Computed values

## K3YIn2O6 (C2/m)
r²SCAN results
me* (DOS): 0.37 mₑ
electron effective density of states (Nc) at 300 K: 5.7e+18 cm⁻³
energy separation between the two lowest conduction bands: 2.91 eV
hole effective mass mh*: 4.0 mₑ
hole density-of-states effective mass: 6.3 mₑ
effective valence band density of states (300 K): 3.9e+20 cm⁻³

## tetragonal LaPt2GaSi (No. 129)
r²SCAN results
width of the hyperbolic frequency range: 0.00 eV
interband ε2 averaged over 800–2500 nm: 36

## monoclinic Ca4GeBr4 (No. 12)
r2SCAN+rVV10 results
effective hole mass parallel to b: 0.26 mₑ
mh* (7° from a*): 8.2 mₑ
hole effective mass at 7° from the c axis: 12 mₑ

## monoclinic Tl2Pb2Se3 (No. 12)
r2SCAN+rVV10 shifted to the HSE06 gap results
principal index of refraction at λ = 589 nm with vibration direction 36° from c: 4.73
refractive index nb at 589 nm: 4.97
589 nm refractive index along an indicatrix axis inclined at 32° to a: 5.49

## monoclinic Pt4AgB (No. 15)
r²SCAN results
reflectance at 450 nm: 51 %
reflectance at 550 nm: 58 %
reflectance at 633 nm: 62 %
reflectance at 650 nm: 63 %

## monoclinic Co5Ni3Al18 (No. 8)
r²SCAN results
DOS at the Fermi level: 0.19 per eV per atom

## monoclinic BaPtP (No. 14)
r2SCAN+rVV10 results
CIE L*: 70
a* value: 3
b*: 7
C* (CIELAB color): 8

## monoclinic Ca2Pt2Ga3Sn (No. 8)
r²SCAN results
stiffness coefficient c46: 1.9 GPa

## monoclinic CaAu2Sb2 (No. 11)
r2SCAN+rVV10 results
E_form: -0.50 eV/atom

## orthorhombic ZrNiGe (No. 62)
r²SCAN results
stiffness coefficient c11: 268 GPa
stiffness coefficient c12: 107 GPa
stiffness coefficient c13: 95.2 GPa
stiffness coefficient c22: 260 GPa
stiffness coefficient c23: 129 GPa
stiffness coefficient c33: 276 GPa

## orthorhombic SrI2 (strontium diiodide) (No. 61)
r2SCAN+rVV10 shifted to the HSE06 gap results
direct absorption edge (α = 1 μm⁻¹): 5.05 eV
computed E_onset − Eg: 0.11 eV
direct absorption edge (α = 10 μm⁻¹): 5.31 eV
α_direct at λ = 589 nm: 0.00 per μm
theoretical maximum power conversion efficiency of a 0.5 μm thick solar cell from direct absorption: 0.0 %

## Y5PtCu2 (I4/mcm)
r²SCAN results
⟨V_Bader⟩(Y): 19.1 Å³
⟨V_Bader⟩(Pt): 41.8 Å³
⟨V_Bader⟩(Cu): 27.4 Å³

## monoclinic Co2(TeO3)Cl2 (No. 11)
r2SCAN+U+rVV10 results
me* along b: 7.7 mₑ
electron effective mass at 5° from [101]: 38 mₑ

## triclinic C6H7BrO4 (No. 2)
r2SCAN+rVV10 results
stiffness coefficient c11: 20.1 GPa
stiffness coefficient c12: 5.2 GPa
stiffness coefficient c13: 6.5 GPa
stiffness coefficient c22: 18.6 GPa
stiffness coefficient c23: 8.2 GPa
stiffness coefficient c33: 24.7 GPa

## Ba3PtAs4 (Immm)
r2SCAN+rVV10 results
Pt–As nearest-neighbor distance: 2.49 Å
Ba–As nearest-neighbor distance: 3.27 Å

## tetragonal LaSc2Pd9 (No. 123)
r²SCAN results
ε′(633 nm): 23
dielectric loss factor ε″ at 633 nm wavelength: 20

## tetragonal Ti4Ni15Sb (No. 123)
r²SCAN results
electronic density of states N(EF) with SO coupling: 0.34 per eV per atom

## orthorhombic RhPdGe2 (No. 26)
r²SCAN results
CIE L*: 78
a* value: -1
b*: 0.00
C* (CIELAB color): 1

## rhombohedral Cs3Y3USe8 (No. 166)
r2SCAN+rVV10 results
⟨V_Bader⟩(Cs): 37.8 Å³
⟨V_Bader⟩(Y): 15.3 Å³
⟨V_Bader⟩(U): 20.9 Å³
⟨V_Bader⟩(Se): 38.5 Å³

## monoclinic Cs2Hg3Cl8 (No. 12)
r2SCAN+rVV10 results
occupation n_5p per Cs atom: 6.0
centre of gravity of the occupied Cs 5p states with respect to the top of the valence band: -6.06 eV
occupation n_5d per Hg atom: 9.9
centre of gravity of the occupied Hg 5d states with respect to the top of the valence band: -5.06 eV
occupation n_3p per Cl atom: 5.6
centre of gravity of the occupied Cl 3p states with respect to the top of the valence band: -1.24 eV

## K6O2BrCl (Cmmm)
r2SCAN+rVV10 results
K–O nearest-neighbor distance: 2.57 Å
K–Cl nearest-neighbor distance: 3.29 Å
K–Br nearest-neighbor distance: 3.33 Å

## tetragonal Sr2RhBiN (No. 123)
r2SCAN+rVV10 results
interband part of Im ε(ω) at a photon energy of 3 eV: 6.0
interband part of Im ε(ω) at a photon energy of 5 eV: 5.7

## rhombohedral Rb2GaVF6 (No. 166)
r2SCAN+U results
net spin moment: 0.20 μB per atom

## monoclinic ZnNiAu2O6 (No. 15)
r2SCAN+U results
⟨V_Bader⟩(Zn): 9.0 Å³
⟨V_Bader⟩(Ni): 8.6 Å³
⟨V_Bader⟩(Au): 15.9 Å³
⟨V_Bader⟩(O): 11.1 Å³